Computed values

## orthorhombic ZrTa2B4 in #71
r2SCAN results
formation energy: -0.9 eV/atom

## monoclinic Ga2S5 in #15
HSE06+D3 results
formation energy: -0.5 eV/atom

## CaHo2ZrN4 in I4/mmm
r2SCAN results
formation energy: -1.9 eV/atom

## monoclinic Li2MnV(PO4)2 in #11
r2SCAN results
formation energy: -2.5 eV/atom

## cubic La3SbO in #221
r²SCAN+rVV10 results
formation energy: -1.8 eV/atom

## BaPt2 in Fd-3m
r2SCAN results
formation energy: -0.9 eV/atom

## tetragonal Ba6ZrO8 in #139
r2SCAN results
formation energy: -3.0 eV/atom

## orthorhombic Y2NiZn in #38
r2SCAN results
formation energy: -0.3 eV/atom

## tetragonal BaLaO in #129
r²SCAN+rVV10 results
formation energy: -2.0 eV/atom

## bcc Sb
r²SCAN+rVV10 results
formation energy: 0.3 eV/atom
lab value: Sb (amorphous, IV explosive): formation enthalpy 2.54 kcal/mol (298 K)

## ZrGe in P213
r2SCAN results
formation energy: -0.6 eV/atom

## monoclinic AgMgGaSe3 in #8
HSE06 results
formation energy: -0.8 eV/atom

## smirnite (Bi2O2(TeO3))
r²SCAN+D4 results
formation energy: -1.3 eV/atom

## Ni3In4 in C2/m
r2SCAN results
formation energy: -0.1 eV/atom

## monoclinic Hf4S in #13
r2SCAN results
formation energy: -0.6 eV/atom

## trigonal Zn2SeS in #156
r²SCAN+rVV10 results
formation energy: -0.9 eV/atom